Calculated properties

Within r2SCAN+rVV10, the (10-17) surface of Ge5Te4Se (R3m) is found to have a surface energy σ of 0.42 J m-2.

NaMgPb (P4/nmm) was studied in r2SCAN meta-GGA, where its minimum plasma frequency over polarization directions equals 1.60 eV, its second-highest principal plasma energy divided by the highest equals 1, its planar-surface α_s equals 46 %, its daylight transmittance at a film thickness of 10 nm equals 36 %, its plasmonic FOM (−Re ε/Im ε) at 300 nm equals 1.05 and its power reflection coefficient at 300 nm equals 65 %.

ZrScLaBaO6 (Pc, #7) was studied in HSE06 hybrid DFT, where its computed electronic band gap equals 5.07 eV.

Within r2SCAN meta-GGA, Ti16Sc15N32 (P-4m2, #115) (wavelength: 633, thickness: 10) is found to have a CIELAB red–green component of -12, a CIELAB b* of -13, a C* value in CIELAB colour space of 18, a planar-surface α_s of 51 %, a daylight transmittance at a film thickness of 10 nm of 72 % and a width of the photon-energy interval showing hyperbolic behaviour of 0.00 eV.